harmonic transition-state theory on optB88-vdW//rev-vdW-DF2 predicts that the reaction Al(N(CH3)2)2(acac)* → Al(N(CH3)2)(acac)* + N(CH3)2* on Al-terminated RuAl(100) (acac: acetylacetonate) (remark: the same calculation in rev-vdW-DF2 missed its lab check on barriers; the program warned about an electronic state) has a log10 k_fwd (s⁻¹) at 200 °C of 8.9, a log10 k_fwd (s⁻¹) at 300 °C of 9.5, a log10 k_fwd (s⁻¹) at 400 °C of 9.8, a log10 of the reverse rate coefficient in s⁻¹ per surface site at 300 °C, for unit coverages of the reacting species of 10.2 and a log10 of the reaction probability per gas-surface collision at 300 °C of 0.0.
ωB97M-V//ωB97X-D3(BJ) predicts that the gas-phase reaction MoOCl2⁻ → MoCl2⁻ + O (remark: not checked against measurements) has a dissociation energy (T = 0 K) of 6.37 eV.
HSE06 on r²SCAN+rVV10 geometries gives antipolar orthorhombic (Pbca) ZrO2 doped with 3.12 cat.% Ba, charge-compensated by oxygen vacancies on 1.56% of the O sites (in-plane cell vectors of the polar phase's (001) plane scaled by 0% biaxial strain, own orientation of lowest energy, one special quasi-random Zr31BaO63 cell) (remark: not checked against measurements) a top of the occupied states relative to that of the polar orthorhombic Pca2_1 film, anion-aligned of -0.08 eV and a conduction band minimum relative to that of the polar Pca21 film (aligned at the anions) of -0.04 eV.
scalar-relativistic CCSD(T) gives a single gas-phase pair of neutral Cl and Sb atoms (zero of energy at infinitely separated atoms, lowest electronic state obtained) (remark: not checked against measurements) an E_int at R = 0.4 Å of 2901.4 eV, an E_int at R = 0.45 Å of 2108.2 eV, an E_int at R = 0.5 Å of 1576.7 eV, an E_int at R = 0.6 Å of 937.2 eV, an E_int at R = 0.7 Å of 557.9 eV and an E_int at R = 0.8 Å of 342.0 eV.